Hf2Se3 (Cc) by r2SCAN+rVV10 => spin polarisation of the current, negative for the minority spin 0.00 %, root-mean-square Fermi velocity 4.48 10⁵ m/s, lowest plasma frequency of any direction 1.18 eV, resistivity times mean free path 23.2 10⁻¹⁶ Ω m², resistivity times mean free path, along the best axis 16.3 10⁻¹⁶ Ω m², resistivity times mean free path, along the worst axis 131.6 10⁻¹⁶ Ω m²
L10 PdPt (P4/mmm) by r2SCAN+rVV10 => spin polarisation of the current, negative for the minority spin -4 %, root-mean-square Fermi velocity 4.40 10⁵ m/s, lowest plasma frequency of any direction 7.28 eV, resistivity times mean free path 4.6 10⁻¹⁶ Ω m², resistivity times mean free path, along the best axis 4.5 10⁻¹⁶ Ω m², resistivity times mean free path, along the worst axis 4.8 10⁻¹⁶ Ω m²
Ca4YSe5 (I4/mmm) by DFT-r2SCAN => spin polarisation of the current, negative for the minority spin 0.00 %, lowest plasma frequency of any direction 0.81 eV, highest plasma frequency of any direction 3.07 eV, resistivity times mean free path 49.8 10⁻¹⁶ Ω m², resistivity times mean free path, along the best axis 34.9 10⁻¹⁶ Ω m², resistivity times mean free path, along the worst axis 334.9 10⁻¹⁶ Ω m²
Pt4Cu5Al (P-1) by DFT-r2SCAN => spin polarisation of the current, negative for the minority spin 0.00 %, lowest plasma frequency of any direction 5.20 eV, highest plasma frequency of any direction 6.38 eV, resistivity times mean free path 11.3 10⁻¹⁶ Ω m², resistivity times mean free path, along the best axis 9.6 10⁻¹⁶ Ω m², resistivity times mean free path, along the worst axis 13.0 10⁻¹⁶ Ω m²
Ti3SiN (Cmcm) by DFT-r2SCAN => spin polarisation of the current, negative for the minority spin 0.00 %, lowest plasma frequency of any direction 2.16 eV, highest plasma frequency of any direction 4.75 eV, resistivity times mean free path 15.6 10⁻¹⁶ Ω m², resistivity times mean free path, along the best axis 8.5 10⁻¹⁶ Ω m², resistivity times mean free path, along the worst axis 34.3 10⁻¹⁶ Ω m²
SrIrAs (P2_13) by r2SCAN+rVV10 => spin polarisation of the current, negative for the minority spin 0.00 %, root-mean-square Fermi velocity 5.32 10⁵ m/s, lowest plasma frequency of any direction 2.59 eV, resistivity times mean free path 39.3 10⁻¹⁶ Ω m², resistivity times mean free path, along the best axis 39.3 10⁻¹⁶ Ω m², resistivity times mean free path, along the worst axis 39.3 10⁻¹⁶ Ω m²
Ni3In4 (C2/m) by DFT-r2SCAN => spin polarisation of the current, negative for the minority spin 0.00 %, lowest plasma frequency of any direction 4.64 eV, highest plasma frequency of any direction 6.31 eV, resistivity times mean free path 11.3 10⁻¹⁶ Ω m², resistivity times mean free path, along the best axis 8.8 10⁻¹⁶ Ω m², resistivity times mean free path, along the worst axis 14.5 10⁻¹⁶ Ω m²
Sr2Si3 (Cmcm) by DFT-r2SCAN => spin polarisation of the current, negative for the minority spin 0.00 %, lowest plasma frequency of any direction 1.49 eV, highest plasma frequency of any direction 5.19 eV, resistivity times mean free path 23.7 10⁻¹⁶ Ω m², resistivity times mean free path, along the best axis 10.3 10⁻¹⁶ Ω m², resistivity times mean free path, along the worst axis 103.7 10⁻¹⁶ Ω m²
Y5As4Te (Immm) by r2SCAN+rVV10 => spin polarisation of the current, negative for the minority spin 0.00 %, root-mean-square Fermi velocity 7.41 10⁵ m/s, lowest plasma frequency of any direction 2.71 eV, resistivity times mean free path 36.1 10⁻¹⁶ Ω m², resistivity times mean free path, along the best axis 29.5 10⁻¹⁶ Ω m², resistivity times mean free path, along the worst axis 49.2 10⁻¹⁶ Ω m²
La5P4Te (Immm) by r2SCAN+rVV10 => spin polarisation of the current, negative for the minority spin 0.00 %, root-mean-square Fermi velocity 6.11 10⁵ m/s, lowest plasma frequency of any direction 2.32 eV, resistivity times mean free path 40.4 10⁻¹⁶ Ω m², resistivity times mean free path, along the best axis 32.7 10⁻¹⁶ Ω m², resistivity times mean free path, along the worst axis 56.4 10⁻¹⁶ Ω m²
BaSrZrNbO6 (P4mm) by DFT-r2SCAN => spin polarisation of the current, negative for the minority spin 0.00 %, lowest plasma frequency of any direction 0.35 eV, highest plasma frequency of any direction 3.24 eV, resistivity times mean free path 37.8 10⁻¹⁶ Ω m², resistivity times mean free path, along the best axis 25.4 10⁻¹⁶ Ω m², root-mean-square Fermi velocity 5.30 10⁵ m/s
Y3ZrN4 (R-3m) by DFT-r2SCAN => spin polarisation of the current, negative for the minority spin 0.00 %, lowest plasma frequency of any direction 2.74 eV, highest plasma frequency of any direction 4.50 eV, resistivity times mean free path 22.9 10⁻¹⁶ Ω m², resistivity times mean free path, along the best axis 18.2 10⁻¹⁶ Ω m², resistivity times mean free path, along the worst axis 46.8 10⁻¹⁶ Ω m²